[r²SCAN] ordered Sc2In0.5Ga0.5 (P-6m2), (0001) surface: surface energy = 1.3 J/m2